GaGeSe (R-3m)
functional: HSE06
computed E$_{gap}$: 0.85 eV